Calculated properties

WFe₃Ni₄ (space group #139), pressure: 8 GPa / PBEsol / magnetic moment: 0.83 μB per atom